crystal & space group & case & theory & lattice thermal conductivity within one 100 nm grain (a) [W/(m K)] & lattice thermal conductivity within one 100 nm grain (b) [W/(m K)] & lattice thermal conductivity within one 100 nm grain (c) [W/(m K)] \\
\hline
tetragonal Cu$_{2}$WTe$_{4}$ & P$\bar{4}$2m, no. 111 & 300 K & r2SCAN+rVV10 & 2.6 & 2.6 & 0.56 \\